Computed values

clean (100) surface of TiN, inhibitor layer of hexafluoroacetylacetone (enol) (bound by Hhfac → C5HO2F6* + ½ H2), 1.78 nm² cell
functional: r²SCAN+rVV10
remark: this method missed its lab check on layers' densities and losses
incremental reaction energy per molecule from 0 to 0.6 molecules per nm²: -3.35 eV
incremental reaction energy per molecule from 0.6 to 1.1 molecules per nm²: -3.27 eV
incremental reaction energy per molecule from 1.1 to 1.7 molecules per nm²: -3.03 eV
incremental reaction energy per molecule from 1.7 to 2.2 molecules per nm²: -2.69 eV

Cu at the Σ5 (210)[001] symmetric tilt grain boundary in fcc Al, substituting for Al 2.9 Å from the boundary plane, one solute atom per 0.89 nm²
functional: r²SCAN
remark: this method missed its lab check
solute segregation energy, referenced to a substitutional site in bulk Al (negative values favour segregation): 0.01 eV

aluminum adlayer on NiAl(110) with mixed Al/Ni termination, 0.94 nm² cell
functional: RPBE//rev-vdW-DF2
remark: not checked against measurements
average formation energy per adsorbate at a coverage of 1.1 nm⁻², relative to bulk Al: 0.33 eV
average formation energy per adsorbate at a coverage of 12.8 nm⁻², relative to bulk Al: -0.21 eV

gaseous Zn(NMe2)2⁺, doublet, cation of: bis(dimethylamido)zinc
functional: ωB97X-D3(BJ)
E_ZPE: 4.436 eV

hexagonal carbon (C) (P6₃/mmc), graphitic structure, in shear on (0001) along [2-1-10], other stresses relaxed
functional: r²SCAN+rVV10
separation of the neighboring carbon atoms pulled apart most when sheared to 0% strain: 1.417 Å
separation of the neighboring carbon atoms pulled apart most when sheared to 1.4% strain: 1.417 Å
separation of the neighboring carbon atoms pulled apart most when sheared to 3.5% strain: 1.417 Å
separation of the neighboring carbon atoms pulled apart most when sheared to 7% strain: 1.417 Å
separation of the neighboring carbon atoms pulled apart most when sheared to 8.8% strain: 1.417 Å
separation of the neighboring carbon atoms pulled apart most when sheared to 10.1% strain: 1.417 Å

low-density a-InGaZnO₄ model with ρ = 4.75 g·cm⁻³, O atom (bonded to 1 Ga and 2 Zn; 3.24 Å from the defect) at an O vacancy (charge +2; the missing O was bonded to 1 In, 1 Ga and 1 Zn; nearest metals Zn at 2.0 Å, In at 2.3 Å, Ga at 2.9 Å, Zn at 3.2 Å and Ga at 3.3 Å)
functional: r²SCAN
remark: not checked against measurements; a learned potential made the glass; without the cell's charged background, about 0.2 eV higher per unit of positive charge; with the core hole its sign may differ
initial-state O 1s core-level shift (CLS) from the mean O binding energy in the defect-free film: 0.04 eV
initial-state O 1s core-level binding energy shift relative to the same atom in the defect-free structure: 0.01 eV

tetragonal (P42/nmc) Hf0.5Zr0.5O2 with Sc on 6.25% of the cation sites and compensating vacancies on 1.56% of the O sites, clamped to the polar phase's (111) plane at -1% biaxial strain, in its own lowest orientation, one quasi-random Hf15Zr15Sc2O63 cell
functional: r²SCAN
remark: not checked against measurements
short lattice constant of the pseudocubic cell: 5.075 Å
pseudocubic lattice parameter b_pc, with a_pc ≤ b_pc ≤ c_pc: 5.078 Å
largest of the three pseudocubic cell lengths: 5.187 Å

zincblende gallium arsenide (F4̄3m), interstitial W (Wᵢ), in its lowest form at each charge
functional: DD-r²SCAN
trace of the relaxation volume tensor for q = +2, E_F at the VBM: 12.9 Å³
relaxation volume (charge state +2, electron reservoir at the CBM): 49.4 Å³
dΔE_f/dε for (001) in-plane biaxial strain (positive in tension), q = +2, ε_F = 0 at the VBM: -69 meV/%
minimum ∂E_form/∂ε over orientations, uniaxial tension along [110] with lateral relaxation, charge state +2, Fermi level at E_v: -39 meV/%
upper limit over orientations of the formation energy vs. tensile strain slope, uniaxial stress along [110], charge +2, Fermi energy at the valence band edge: -29 meV/%

free pair of neutral beryllium and copper atoms, lowest electronic state found, classical scattering by the repulsive part of the potential, by centre-of-mass energy
functional: scalar-relativistic PBE0
remark: not checked against measurements
momentum transfer cross-section σ_mt at a collision energy of 100 eV: 1.69 Å²
momentum transfer cross-section σ_mt at a collision energy of 300 eV: 0.915 Å²
momentum transfer cross-section σ_mt at a collision energy of 1000 eV: 0.384 Å²
momentum transfer cross-section σ_mt at a collision energy of 3000 eV: 0.153 Å²

Ni2Si (Pnma), Si on Ni's site paired with one Ni vacancy
functional: GGA-PBEsol
remark: the same calculation in r2SCAN missed its lab check on diffusion in compounds
a-axis diffusion barrier: 1.48 eV
Q_a (E_f + E_m), stoichiometric crystal at 300 °C: 4.43 eV
migration barrier along the a axis relative to the lowest metastable state on the path: 1.25 eV
migration energy along the b axis: 1.41 eV
total diffusion barrier along the b axis including defect formation, at stoichiometry and 300 °C: 4.36 eV
migration barrier along the b axis relative to the lowest metastable state on the path: 0.95 eV

gas-phase ion-pair formation e⁻ + SnH3(OSiMe3) → SnH2(OSiMe3)⁺ (rearranged) + H⁻ + e⁻
functional: ωB97M-V//ωB97X-D3(BJ)
remark: not checked against measurements
thermodynamic threshold energy at 0 K: 8.75 eV

InCl₃ on fluorinated m-HfO₂(1̄11), surface F density 18.3 × 10¹⁴ cm⁻², coverage 0.76 per nm², intact
functional: r²SCAN+rVV10
remark: partly dissociated, with a bond stretched by over 18%; the surface is metastable, as it has a lower form; a bond of the surface opens
net atoms-in-molecules (Bader) charge on the adsorbate: 0.16 e
adsorption-induced vacuum level shift: 0.23 eV